Calculated properties

[PBEsol] PdCo2B (space group Cmcm): density = 9.635 g/cm³, mean distance to the nearest neighbour = 2.068 Å, lattice constant a = 2.867 Å, lattice constant b = 8.287 Å, lattice constant c = 6.822 Å, mean distance from the Co site to its 2 nearest neighbours = 2.020 Å
[PBEsol] Sn6Ru5Co (space group C2/m): volume = 18.9 Å³ per atom
[r2SCAN] Al4GaN2P3 (space group I-4m2) (remark: doubtful: the gap is so narrow that the bands may be inverted): hole mass (harmonic mean over directions) = 0.320 m_e
[r2SCAN] bismuth niobate (BiNbO4) (space group Cmc2_1), -1.5% biaxial strain in the (001) plane (remark: doubtful): mean electron effective mass = 0.84 electron masses
[WC] PtNiBa2Se6 (space group P-3m1) (remark: doubtful: it includes the strain energy of another functional's geometry): formation energy = -0.91 eV per atom
[LDA] ordered MoS0.5Te0.75Se0.75 (space group Pm) (remark: doubtful: it includes the strain energy of another functional's geometry): formation energy = -0.63 eV per atom
[r2SCAN] InY8Sb3Te4 (space group R-3m): formation energy = -1.42 eV per atom
[r2SCAN+rVV10] SnHf2S4Se2 (space group P3m1): mean electron effective mass = 0.48 electron masses
[r2SCAN] PbTiSr2O6 (space group R-3) (remark: doubtful): hole mass (harmonic mean over directions) = 1.832 m_e
[HISS+SOC] HgAg2GeS2Se2 (space group Fmm2): calculated band gap = 1.19 eV
[PET-OMat-S (machine-learned potential)] Na3BrI2 (space group Cm), P1 order: bulk modulus = 12 GPa
[PBEsol] PbZrO3 (space group P21/m), +1.2% uniaxial strain along [010] (remark: doubtful): hole mass (harmonic mean over directions) = 1.088 m_e
[r2SCAN] AlPd3Mn2 (space group P4mm), spins alternating (001) planes: net magnetic moment = 0.03 μB per atom
[LDA+U] C5FeO5 (space group C2/c) (remark: doubtful): hole mass (harmonic mean over directions) = 6.041 m_e
[HISS] V6Ta (space group I4/mmm) (remark: doubtful: it relaxed to a cell whose proportions differ from the given one's by over 8%): volume = 13.9 Å³ per atom
[PBEsol+DMFT] VSn2In3Ca3O14 (space group P321): largest lasting moment of a d shell in the paramagnet = 0.007 μB, largest instantaneous moment of a d shell = 1.444 μB
[r2SCAN] Al3PtMn2 (space group Pmmm), spins up-down-up-down (remark: doubtful: it relaxed to a cell whose proportions differ from the given one's by over 8%): volume = 14.1 Å³ per atom
[r2SCAN] Mn2KCs2F7 (space group I4/mmm): net magnetic moment = 0.00 μB per atom
[HSE06] In4SiS3 (space group Cmmm): density of states within about 0.4 eV of the Fermi level = 0.255 states/eV per atom
[r2SCAN-L] PtBa4 (space group Pm-3m), -0.75% biaxial strain in the (001) plane: density of states within about 0.2 eV of the Fermi level = 0.785 states/eV per atom
[PET-OMat-S (machine-learned potential)] Ti2CoSb (space group P21/m): lowest optical phonon at the zone centre (negative if imaginary) = 98.23 cm⁻¹
[HSE06] MnSr2Br6 (space group R-3), on the lattice of Ca2MnBr6: calculated band gap = 4.78 eV
[PET-OMAD-S (machine-learned potential)] BiCu2 (space group P6_3/mmc) (remark: without LO-TO splitting): highest zone-center phonon frequency = 163 cm⁻¹
[DSH] Ta2PbO2F8 (space group P-1), on the lattice of PbV2O2F8: calculated smallest direct gap = 7.799 eV